{"compound": "PuCuRbS₃", "space_group": "Cmcm", "method": "r²SCAN+rVV10", "atomic volume [Å³ per atom]": 24}
{"compound": "C₈H₁₄ClN₃O₄S", "space_group": "P2₁", "method": "r²SCAN+rVV10 shifted to the HSE06 gap", "refractive index for 589 nm light polarised parallel to the b-axis": 1.72, "refractive index for 589 nm light polarised at an angle of 31° to the a-axis": 1.74, "refractive index at 589 nm at 39° to the c axis": 1.75}